Simulation summary

orthorhombic Ge3C6O6N2H14 (space group No. 18) by HSE06 with spin-orbit coupling → excess of the least direct gap over the band gap with spin-orbit coupling in HSE06 0.01 eV